Relaxed structures from a DFT study of O on N's site next to Si on B's site in BN (F-43m)

They can include metastable forms, forms that only their symmetry keeps from distorting, and reference structures, such as a clean host or a free molecule. Many lattices were held, and may come from another functional. Learned potentials proposed many of the starting structures, and made any amorphous part.

A supercell with the defect (47 B, 47 N, 1 O and 1 Si atoms), relaxed in r2SCAN:
96
Lattice="7.2196 -3.6098 3.6098 7.2196 -1.8049 -5.4147 0 9.0245 -1.8049" pbc="T T T"
N 8.085 4.533 -6.321
B 7.224 -1.794 -5.406
B 7.227 1.809 -5.407
B 8.978 3.647 -5.408
B 7.202 5.422 -5.416
B 5.411 7.219 -5.426
N 9.985 0.924 -4.57
N 8.139 -0.898 -4.514
N 6.324 0.903 -4.509
N 8.113 2.714 -4.505
N 6.304 4.511 -4.508
N 9.912 4.527 -4.501
N 4.508 6.328 -4.53
N 8.12 6.314 -4.513
N 11.739 2.8 -4.449
B 10.821 -3.608 -3.597
B 9.026 -1.801 -3.611
B 7.233 -0.003 -3.615
B 10.842 0.012 -3.641
B 5.411 1.788 -3.613
B 9.052 1.804 -3.643
B 12.612 1.818 -3.616
B 7.195 3.601 -3.59
B 10.824 3.635 -3.585
B 5.402 5.431 -3.632
B 9.014 5.417 -3.609
B 3.598 7.223 -3.626
N 4.507 0.822 -2.765
N 4.427 4.592 -2.784
N 11.736 -2.717 -2.692
N 6.334 -0.924 -2.716
N 9.936 -0.901 -2.721
N 13.538 -0.909 -2.704
N 8.138 0.893 -2.724
N 11.732 0.904 -2.717
N 2.751 2.699 -2.669
N 6.297 2.678 -2.689
N 9.923 2.708 -2.711
N 13.533 2.71 -2.712
N 8.11 4.509 -2.7
N 6.317 6.311 -2.704
N 2.68 6.353 -2.723
B 12.639 -3.6 -1.788
B 7.231 -1.819 -1.805
B 10.829 -1.804 -1.809
B 5.436 -0.052 -1.822
B 9.03 -0.007 -1.821
B 12.629 0 -1.807
B 3.586 1.619 -1.847
B 7.229 1.779 -1.809
B 10.822 1.806 -1.818
B 1.814 3.631 -1.781
B 9.012 3.599 -1.81
B 7.236 5.428 -1.796
B 3.548 5.479 -1.822
B 1.783 7.23 -1.8
Si 5.131 3.636 -1.531
O 4.611 2.137 -0.98
N 11.732 -4.509 -0.901
N 9.93 -2.713 -0.905
N 4.517 -0.92 -0.908
N 8.156 -0.93 -0.898
N 11.729 -0.902 -0.905
N 2.686 0.841 -0.909
N 6.39 0.808 -0.898
N 9.911 0.899 -0.918
N 0.922 2.718 -0.898
N 8.113 2.701 -0.904
N 9.915 4.499 -0.916
N 2.634 4.622 -0.906
N 4.512 6.334 -0.897
N 6.385 4.585 -0.817
B 3.691 3.893 -0.094
B 10.828 -3.641 -0.029
B 5.42 -1.81 0.005
B 9.046 -1.817 0.006
B 3.605 -0.041 0.007
B 7.264 -0.046 0.003
B 10.809 0.008 -0.026
B 5.47 1.606 0.031
B 1.838 1.821 -0.009
B 9.013 1.806 -0.007
B 7.231 3.607 0.02
B 5.434 5.476 0.059
N 8.14 -2.702 0.907
N 2.702 -0.914 0.91
N 6.336 -0.921 0.912
N 4.527 0.835 0.93
N 8.13 0.895 0.903
N 6.282 2.686 0.87
N 8.114 4.505 0.917
B 9.006 -3.638 1.804
B 7.24 -1.795 1.817
B 5.421 -0.033 1.829
B 7.208 1.799 1.804
N 6.338 -2.67 2.733

A supercell with the defect (47 B, 47 N, 1 O and 1 Si atoms), relaxed in HSE06:
96
Lattice="7.2196 -3.6098 3.6098 7.2196 -1.8049 -5.4147 0 9.0245 -1.8049" pbc="T T T"
N 8.085 4.533 -6.321
B 7.224 -1.794 -5.406
B 7.227 1.809 -5.407
B 8.977 3.648 -5.408
B 7.201 5.422 -5.416
B 5.412 7.219 -5.426
N 9.987 0.927 -4.572
N 8.139 -0.897 -4.515
N 6.324 0.903 -4.509
N 8.112 2.715 -4.506
N 6.304 4.512 -4.508
N 9.911 4.528 -4.501
N 4.508 6.328 -4.531
N 8.12 6.315 -4.514
N 11.738 2.8 -4.449
B 10.821 -3.608 -3.597
B 9.027 -1.802 -3.611
B 7.233 -0.003 -3.616
B 10.844 0.011 -3.641
B 5.411 1.788 -3.614
B 9.051 1.805 -3.642
B 12.613 1.818 -3.616
B 7.195 3.601 -3.59
B 10.823 3.636 -3.585
B 5.402 5.432 -3.631
B 9.014 5.417 -3.609
B 3.598 7.223 -3.625
N 4.507 0.821 -2.765
N 4.426 4.594 -2.784
N 11.736 -2.718 -2.692
N 6.334 -0.924 -2.717
N 9.937 -0.9 -2.722
N 13.538 -0.909 -2.704
N 8.139 0.893 -2.725
N 11.732 0.904 -2.717
N 2.751 2.699 -2.669
N 6.298 2.677 -2.69
N 9.923 2.708 -2.711
N 13.533 2.71 -2.713
N 8.11 4.51 -2.7
N 6.317 6.311 -2.705
N 2.679 6.353 -2.722
B 12.639 -3.601 -1.789
B 7.231 -1.819 -1.805
B 10.829 -1.804 -1.81
B 5.436 -0.051 -1.822
B 9.03 -0.007 -1.821
B 12.629 0 -1.807
B 3.587 1.619 -1.848
B 7.229 1.779 -1.81
B 10.822 1.806 -1.818
B 1.815 3.631 -1.782
B 9.012 3.599 -1.81
B 7.235 5.428 -1.796
B 3.549 5.478 -1.82
B 1.784 7.23 -1.8
Si 5.128 3.635 -1.529
O 4.613 2.132 -0.982
N 11.732 -4.509 -0.901
N 9.93 -2.713 -0.906
N 4.517 -0.92 -0.908
N 8.157 -0.93 -0.899
N 11.729 -0.902 -0.905
N 2.686 0.841 -0.909
N 6.391 0.807 -0.899
N 9.911 0.899 -0.918
N 0.922 2.718 -0.898
N 8.113 2.701 -0.904
N 9.915 4.5 -0.916
N 2.634 4.622 -0.906
N 4.511 6.333 -0.897
N 6.385 4.587 -0.816
B 3.682 3.888 -0.084
B 10.827 -3.641 -0.03
B 5.42 -1.81 0.005
B 9.047 -1.816 0.006
B 3.605 -0.04 0.007
B 7.265 -0.047 0.003
B 10.809 0.008 -0.026
B 5.471 1.606 0.03
B 1.838 1.82 -0.01
B 9.013 1.806 -0.006
B 7.231 3.607 0.02
B 5.432 5.475 0.059
N 8.14 -2.701 0.907
N 2.702 -0.914 0.91
N 6.336 -0.92 0.911
N 4.527 0.835 0.93
N 8.13 0.895 0.903
N 6.282 2.686 0.87
N 8.114 4.505 0.917
B 9.006 -3.638 1.803
B 7.24 -1.796 1.817
B 5.421 -0.033 1.829
B 7.208 1.799 1.803
N 6.338 -2.671 2.733

A supercell with the defect (47 B, 47 N, 1 O and 1 Si atoms), relaxed in PBEsol:
96
Lattice="7.2196 -3.6098 3.6098 7.2196 -1.8049 -5.4147 0 9.0245 -1.8049" pbc="T T T"
N 8.085 4.533 -6.321
B 7.224 -1.794 -5.407
B 7.226 1.808 -5.407
B 8.977 3.647 -5.407
B 7.202 5.423 -5.416
B 5.412 7.22 -5.427
N 9.989 0.928 -4.573
N 8.14 -0.896 -4.515
N 6.324 0.903 -4.509
N 8.112 2.715 -4.505
N 11.739 2.794 -4.451
N 6.305 4.512 -4.509
N 9.912 4.526 -4.502
N 4.508 6.33 -4.532
N 8.121 6.315 -4.514
B 10.822 -3.609 -3.597
B 9.027 -1.802 -3.611
B 7.232 -0.002 -3.616
B 10.844 0.01 -3.64
B 5.409 1.788 -3.613
B 9.051 1.805 -3.642
B 12.614 1.818 -3.616
B 7.195 3.602 -3.59
B 10.823 3.634 -3.586
B 5.403 5.434 -3.634
B 9.014 5.417 -3.609
B 3.599 7.224 -3.626
N 4.508 0.823 -2.764
N 4.426 4.598 -2.792
N 11.736 -2.719 -2.692
N 6.335 -0.923 -2.717
N 9.937 -0.9 -2.722
N 13.538 -0.909 -2.704
N 8.139 0.894 -2.725
N 11.732 0.904 -2.717
N 2.752 2.7 -2.668
N 6.297 2.677 -2.69
N 9.923 2.708 -2.712
N 13.533 2.71 -2.713
N 8.111 4.51 -2.701
N 6.318 6.313 -2.706
N 2.68 6.353 -2.722
B 12.639 -3.601 -1.789
B 7.231 -1.817 -1.805
B 10.83 -1.805 -1.81
B 5.435 -0.048 -1.822
B 9.03 -0.006 -1.822
B 12.63 0 -1.808
B 3.582 1.62 -1.848
B 7.229 1.78 -1.809
B 10.823 1.806 -1.818
B 1.815 3.631 -1.782
B 9.012 3.6 -1.811
B 7.238 5.43 -1.798
B 3.552 5.475 -1.82
B 1.784 7.229 -1.799
Si 5.132 3.638 -1.534
O 4.599 2.135 -0.967
N 11.733 -4.509 -0.902
N 9.931 -2.712 -0.906
N 4.517 -0.919 -0.908
N 8.158 -0.929 -0.899
N 11.729 -0.903 -0.905
N 2.683 0.84 -0.908
N 6.39 0.809 -0.9
N 9.911 0.9 -0.919
N 0.922 2.718 -0.898
N 8.113 2.701 -0.905
N 9.915 4.5 -0.917
N 2.635 4.618 -0.906
N 4.512 6.332 -0.898
N 6.392 4.591 -0.816
B 3.672 3.875 -0.076
B 10.826 -3.641 -0.03
B 5.42 -1.81 0.005
B 9.049 -1.815 0.007
B 3.605 -0.04 0.008
B 7.265 -0.047 0.004
B 10.81 0.009 -0.027
B 5.473 1.606 0.036
B 1.836 1.819 -0.011
B 9.014 1.806 -0.006
B 7.232 3.607 0.02
B 5.432 5.472 0.056
N 8.142 -2.699 0.907
N 2.702 -0.915 0.91
N 6.336 -0.92 0.911
N 4.526 0.833 0.933
N 8.13 0.895 0.903
N 6.282 2.687 0.87
N 8.114 4.505 0.917
B 9.005 -3.639 1.803
B 7.24 -1.796 1.817
B 5.422 -0.035 1.83
B 7.208 1.799 1.803
N 6.338 -2.671 2.733

A supercell with the defect (47 B, 47 N, 1 O and 1 Si atoms), relaxed in RPBE:
96
Lattice="7.2196 -3.6098 3.6098 7.2196 -1.8049 -5.4147 0 9.0245 -1.8049" pbc="T T T"
N 8.085 4.532 -6.321
B 7.224 -1.794 -5.406
B 7.227 1.808 -5.407
B 8.977 3.647 -5.407
B 7.202 5.422 -5.416
B 5.412 7.22 -5.427
N 9.989 0.928 -4.574
N 8.14 -0.897 -4.515
N 6.324 0.904 -4.509
N 8.112 2.714 -4.504
N 6.305 4.512 -4.509
N 9.912 4.526 -4.502
N 4.508 6.33 -4.532
N 8.12 6.315 -4.514
N 11.74 2.795 -4.45
B 10.822 -3.609 -3.597
B 9.027 -1.802 -3.611
B 7.233 -0.002 -3.616
B 10.843 0.011 -3.64
B 5.41 1.789 -3.613
B 9.051 1.804 -3.643
B 12.614 1.817 -3.616
B 7.194 3.602 -3.589
B 10.822 3.634 -3.585
B 5.403 5.433 -3.634
B 9.014 5.417 -3.609
B 3.599 7.223 -3.626
N 4.508 0.823 -2.764
N 4.427 4.596 -2.792
N 11.735 -2.719 -2.692
N 6.335 -0.923 -2.717
N 9.937 -0.9 -2.722
N 13.538 -0.909 -2.704
N 8.139 0.894 -2.725
N 11.732 0.903 -2.717
N 2.751 2.7 -2.669
N 6.296 2.679 -2.689
N 9.923 2.707 -2.712
N 13.533 2.71 -2.713
N 8.111 4.51 -2.701
N 6.318 6.312 -2.706
N 2.68 6.352 -2.723
B 12.639 -3.601 -1.788
B 7.231 -1.818 -1.805
B 10.829 -1.805 -1.81
B 5.435 -0.048 -1.822
B 9.03 -0.006 -1.822
B 12.63 0 -1.808
B 3.581 1.62 -1.849
B 7.228 1.781 -1.809
B 10.822 1.806 -1.818
B 1.814 3.631 -1.782
B 9.012 3.599 -1.811
B 7.238 5.43 -1.798
B 3.552 5.475 -1.82
B 1.784 7.229 -1.799
Si 5.13 3.641 -1.531
O 4.599 2.139 -0.967
N 11.732 -4.509 -0.902
N 9.931 -2.712 -0.906
N 4.517 -0.919 -0.908
N 8.157 -0.929 -0.9
N 11.729 -0.903 -0.905
N 2.683 0.84 -0.908
N 6.39 0.81 -0.9
N 9.911 0.899 -0.919
N 0.922 2.718 -0.898
N 8.113 2.701 -0.905
N 9.915 4.5 -0.917
N 2.634 4.618 -0.907
N 4.512 6.332 -0.897
N 6.391 4.589 -0.817
B 3.681 3.88 -0.084
B 10.826 -3.641 -0.03
B 5.42 -1.81 0.005
B 9.048 -1.815 0.006
B 3.605 -0.04 0.008
B 7.265 -0.047 0.004
B 10.81 0.008 -0.027
B 5.474 1.606 0.037
B 1.837 1.819 -0.01
B 9.014 1.806 -0.006
B 7.232 3.606 0.02
B 5.432 5.472 0.056
N 8.141 -2.7 0.907
N 2.702 -0.915 0.91
N 6.336 -0.92 0.911
N 4.526 0.834 0.933
N 8.13 0.895 0.903
N 6.282 2.686 0.871
N 8.114 4.504 0.917
B 9.005 -3.639 1.803
B 7.24 -1.796 1.817
B 5.422 -0.034 1.83
B 7.208 1.798 1.803
N 6.338 -2.671 2.733
